First-principles data

Q: What does r2SCAN meta-GGA give for B on the Si site at the coincidence interface between tetragonal WSi2(110) and N-terminated TiN(111) (on the highest-compression Si site, 1 solute per 0.71 nm², 4:9 surface-cell ratio, 0.2° in-plane rotation, TiN under 1.2% and 0.4% strain) (remark: not checked against measurements; an idealized interface, with no sites tried inside the TiN)?
A: The energy of the segregated solute minus that of the solute on a substitutional site in bulk WSi2 is 0.32 eV.